Simulation summary

Q: What does r²SCAN+rVV10 give for AgInCr2Te4 (I-42m, No. 121)?
A: The theoretical bandgap is 0.00 eV.

Task: estimate the DFT (PBE) result for HgCdF4 (I41/amd).
Answer: mean atomic volume 14.3 A^3/atom